Calculated properties

* hcp Hf in P63/mmc, (20-23) surface: DFT-r2SCAN work function φ 3.73 eV [experiment: Hf (P63/mmc): work function = 3.53 eV (thermionic)]
* (10-11) AlB2-type MgB2 surface: DFT-PBEsol work function φ 3.66 eV
* (111) ZrFe3 surface in Pm-3m, no. 221: DFT-r2SCAN work function φ 3.68 eV
* La2MgIn8 in P4/mmm, (113) surface: DFT-r2SCAN work function φ 3.80 eV
* (11-21) TaGeSi surface in P3_212, no. 153: DFT-r2SCAN work function φ 4.39 eV
* (02-21) NbMo6 surface in R-3m, no. 166: DFT-r2SCAN work function φ 3.90 eV
* (114) TaNb12In3 surface in Pmmm, no. 47: DFT-r2SCAN work function φ 3.96 eV
* (130) La3ZnSi3 surface in Cmcm, no. 63: DFT-r2SCAN work function φ 3.18 eV
* (20-1) Ba2CaSn2N2 surface in P2_1/m, no. 11: DFT-r2SCAN work function φ 2.56 eV
* (131) LaCu4Al surface in Cmmm, no. 65: DFT-r2SCAN work function φ 3.49 eV
* (11-20) PrAgAl2 surface in R-3m, no. 166: DFT-r2SCAN work function φ 4.06 eV
* Ta3W in Immm, (112) surface: DFT-r2SCAN work function φ 4.83 eV
* (103) Th5SiS4 surface in Immm, no. 71: DFT-r2SCAN work function φ 2.72 eV
* (001) MoPt2 surface in Immm, no. 71: r2SCAN+rVV10 work function φ 5.56 eV
* ScTiO in P4/nmm, (001) surface: DFT-PBEsol work function φ 1.61 eV
* (112) Mg4AgZn surface in I422, no. 97: DFT-r2SCAN work function φ 3.86 eV
* (110) Mn2Co4NiSiB2 surface in P4/mbm, no. 127: DFT-r2SCAN work function φ 4.56 eV
* MgGaAl in I41/amd, (118) surface: DFT-r2SCAN work function φ 3.78 eV
* (321) Nb6RhPd surface in Pm-3, no. 200: DFT-r2SCAN work function φ 3.89 eV
* (301) In8Sn surface in I4/mmm, no. 139: DFT-r2SCAN work function φ 3.79 eV
* (100) Sr2MnRuO6 surface in I4/m, no. 87: DFT-r2SCAN work function φ 4.76 eV
* (110) Fe4Ni5Zn surface in Pmmm, no. 47: DFT-r2SCAN work function φ 4.85 eV
* (101) BaAg surface in Pnma, no. 62: r2SCAN+rVV10 work function φ 2.29 eV
* (0001) Hf6ON surface in R-3, no. 148: DFT-r2SCAN work function φ 4.28 eV
* (010) Th3Si2S surface in Immm, no. 71: DFT-r2SCAN work function φ 3.20 eV
* (110) HfTe4 surface in P4/mcc, no. 124: r2SCAN+rVV10 work function φ 4.55 eV
* (10-12) Y3Te2S surface in P-3m1, no. 164: r2SCAN+rVV10 work function φ 2.96 eV
* (110) Er6Ni2Sn surface in Immm, no. 71, without spin polarization: DFT-r2SCAN work function φ 3.77 eV
* (10-10) Th2PbC surface in P6_3/mmc, no. 194: DFT-r2SCAN work function φ 2.92 eV
* (211) TiO surface in Fm-3m, no. 225: DFT-r2SCAN work function φ 3.73 eV [experiment: TiO (phase not stated): work function = 4.7 eV (photoemission spectroscopy)]
* HfZr2 in P6/mmm, (11-22) surface: DFT-r2SCAN work function φ 3.70 eV
* (101) ScNiP surface in Pnma, no. 62, without spin polarization: DFT-r2SCAN work function φ 3.12 eV